Computed values

compound, space group, theory, result
SnScCuS3, Cmc2_1, r2SCAN, calculated volume deformation potential of the minimum direct band gap -0.33 eV; hydrostatic bulk modulus 44.4 GPa
Ga7Pd2Sc3, Cmmm, r2SCAN, imaginary part of the interband dielectric function at 0.5 eV 48; imaginary part of the interband dielectric function at 0.75 eV 47; imaginary part of the interband dielectric function at 1 eV 38; imaginary part of the interband dielectric function at 1.25 eV 33; imaginary part of the interband dielectric function at 1.5 eV 31; imaginary part of the interband dielectric function at 2 eV 21
MnB, Cmcm, r2SCAN, logarithmic derivative of the magnetic moment with respect to volume 1.29; hydrostatic bulk modulus 249 GPa
LaCa3, R-3m, r2SCAN, magnetic moment per atom 0.0 μB/atom
Bi4Te3Se3, Cm, r²SCAN shifted to the HSE06 gap+SOC, n_c(589 nm) 4.60; refractive index for 589 nm light polarised parallel to the b-axis 4.63; refractive index n at 589 nm for polarisation normal to (100) 5.40
V4C2P, Cmcm, r2SCAN, elastic constant C11 408 GPa; elastic constant C12 181 GPa; elastic constant C13 174 GPa; elastic constant C22 353 GPa; elastic constant C23 192 GPa; elastic constant C33 413 GPa
MnCsSbCl6, P312, r²SCAN+U+rVV10 shifted to the HSE06 gap, n_o(589 nm) 1.90; n_c(589 nm) 1.86
Ti2Na5F13, C2/m, r2SCAN, energy above the hull (EAH) 37 meV/atom; cohesive energy of the solid 4.69 eV per atom; crystal density 3.13 g/cm³
Ba4SiSb4, P42/nmc, r²SCAN+rVV10, electric field gradient V_zz at Ba -3.90 ×10²¹ V/m²; asymmetry parameter of the electric field gradient at Ba 0.82; unsigned quadrupole coupling constant (QCC) of Ba 22.3 MHz; maximum barium nuclear quadrupole resonance (NQR) frequency 12.3 MHz; electric field gradient V_zz at Si 0.069 ×10²¹ V/m²; asymmetry parameter of the electric field gradient at Si 0.00
AuPt5Mg6, Cmmm, r2SCAN, absorption cross section per unit volume of a small sphere in water from 400 to 700 nm 19 μm²/μm³; absorption cross section per unit volume of a small sphere in water from 700 to 1350 nm 4.5 μm²/μm³
Pu2K3O7, I4/mmm, r2SCAN, formation energy per atom -2.6 eV per atom
KAgCoCl6, C2, r²SCAN+U+rVV10, density-of-states mass of conduction electrons 14 m_0; 300 K effective density of conduction-band states N_C 1.3e+21 cm^-3; energy offset of the next same-spin conduction band 0.05 eV; effective hole mass 6.9 m_0; hole DOS effective mass 12 m_0; valence band effective density of states N_v at 300 K 9.9e+20 cm^-3
Sr3ScZn4, P4/mmm, r2SCAN, electric field gradient V_zz at Sc 3.32 ×10²¹ V/m²; asymmetry parameter of the electric field gradient at Sc 0.00; unsigned quadrupole coupling constant (QCC) of Sc 17.6 MHz; maximum scandium nuclear quadrupole resonance (NQR) frequency 3.78 MHz
PdAgTe, P4/nmm, r2SCAN, average net Bader charge per Ag atom 0.18 e; average net Bader charge per Pd atom -0.14 e; average net Bader charge per Te atom -0.04 e
SnZn2S4, P-42m, r2SCAN, effective mass of electrons 0.26 m_0
Sn3NiCa, Cmmm, r2SCAN, unsigned quadrupole coupling constant (QCC) of Ni 12.9 MHz; maximum nickel nuclear quadrupole resonance (NQR) frequency 6.50 MHz
LaCoGa4, Cmcm, r2SCAN, atomic volume 18 Å³/atom
AlNb5P2, I4/mcm, r2SCAN, reflectivity at 450 nm 49 %; reflectivity at 550 nm 54 %; reflectivity at 633 nm 57 %; reflectivity at 650 nm 57 %
NpPb2TlBr8, P2/m, r²SCAN+rVV10, energy above the hull (EAH) 83 meV/atom; cohesive energy of the solid 3.38 eV per atom; crystal density 5.61 g/cm³; formation enthalpy with spin-orbit coupling -1.187 eV per atom
ZnV2C, P6_3/mmc, r2SCAN, elastic constant C11 332 GPa; elastic constant C12 115 GPa; elastic constant C13 101 GPa; elastic constant C33 288 GPa; elastic constant C44 115 GPa
PbDy3C, Pm-3m, r2SCAN, ω_p 3.37 eV; r.m.s. Fermi speed 4.99 ×10⁵ m/s; interconnect figure of merit ρλ 21.7 ×10⁻¹⁶ Ω m²
FeYF6, Fm-3m, HSE06, size of the largest magnetic moment inside any iron atomic sphere 4.16 μ_B
YP5O14, Pnma, r2SCAN, electric field gradient V_zz at Y 4.74 ×10²¹ V/m²; asymmetry parameter of the electric field gradient at Y 0.97
NaCaPO4, Cmcm, r2SCAN, electric field gradient V_zz at Na -1.38 ×10²¹ V/m²; asymmetry parameter of the electric field gradient at Na 0.60; unsigned quadrupole coupling constant (QCC) of Na 3.46 MHz; maximum sodium nuclear quadrupole resonance (NQR) frequency 1.83 MHz; electric field gradient V_zz at Ca -1.98 ×10²¹ V/m²; asymmetry parameter of the electric field gradient at Ca 0.76
InRuCa4, C2/c, r2SCAN, reflectance dip wavelength 400 nm; reflectance at the dip minimum 46 %
GaRuCoTa, F-43m, r2SCAN, formation energy per atom -0.4 eV per atom
Sc2Gd2Ge2C, I4/mmm, r2SCAN, ω_p 1.13 eV; r.m.s. Fermi speed 4.10 ×10⁵ m/s; interconnect figure of merit ρλ 174 ×10⁻¹⁶ Ω m²; plasma frequency along the direction where it is lowest 0.92 eV; largest principal plasma frequency 1.45 eV; best-axis ρλ 117 ×10⁻¹⁶ Ω m²
CuPtLa, P6_3/mmc, r2SCAN, imaginary part of the interband dielectric function at 3 eV 14; imaginary part of the interband dielectric function at 5 eV 6.2
Sr2CrSnO6, C2/m, r²SCAN+U, "O 2p orbital occupancy per atom 5.1; oxygen 2p band centre (filled states only, valence band top at zero) -2.64 eV"
Am2O9P2, Cmce, r2SCAN, magnetic moment per atom 0.0 μB/atom
ZnIr2Ni5, Fmm2, r2SCAN, mean atoms-in-molecules (AIM) basin volume for Ni 10.6 Å³; mean atoms-in-molecules (AIM) basin volume for Ir 16.0 Å³; mean atoms-in-molecules (AIM) basin volume for Zn 10.4 Å³
PtNb5Ti6, Immm, r2SCAN, imaginary part of the interband dielectric function at 0.5 eV 136; imaginary part of the interband dielectric function at 0.75 eV 69; imaginary part of the interband dielectric function at 1 eV 40; imaginary part of the interband dielectric function at 1.25 eV 30; imaginary part of the interband dielectric function at 1.5 eV 28; imaginary part of the interband dielectric function at 2 eV 22